{"formula": "unsupported 6-cation-layer ZrO2 (101) slab cleaved from the tetragonal P42/nmc phase", "case": "Miller indices based on a 3.6 × 3.6 × 5.2 Å unit cell, unpassivated, 2 Sc_Zr + 1 V_O per 45 Å² cell, Sc in the surface cation layer", "xc": "r2SCAN+rVV10", "remark": "this method missed its lab check; the doped film is only metastable with the dopants in the middle; includes a rearrangement of a face with the dopants in the middle", "segregation energy from the film center, negative if favorable [eV per Sc]": -0.513}